{"compound": "Ca4GeS5", "space_group": "I4", "method": "PBEsol", "static dielectric constant κ": 23}
{"compound": "BaZrO3", "space_group": "I4/mcm", "system": "[110], [001] shear strain component = +4.5%", "experiment": "unstrained BaZrO3 (perovskite, Pm-3m): static permittivity = 43 (298 K)", "method": "r²SCAN", "static dielectric constant κ": 51}
{"compound": "Rh2O3(II)-type Ga2O3", "experiment": "Ga2O3 (β, monoclinic, C2/m): static permittivity = 10", "method": "r²SCAN+D4", "static dielectric constant κ": 16}
{"compound": "CsRbCaF4", "space_group": "I4mm", "method": "r²SCAN", "static dielectric constant κ": 11}
{"compound": "Ba2ZrTiN4", "space_group": "P4mm", "method": "PBEsol", "remark": "doubtful", "static dielectric constant κ": 34}
{"compound": "CsAcSeTe", "space_group": "R3m", "method": "r²SCAN", "static dielectric constant κ": 11}
{"compound": "Sc3In2GaN6", "space_group": "P3m1", "system": "[1-100], [0001] shear strain component = +3.38%", "method": "r²SCAN", "static dielectric constant κ": 13}
{"compound": "SrCa5O6", "space_group": "C2/m", "method": "PBEsol", "static dielectric constant κ": 17}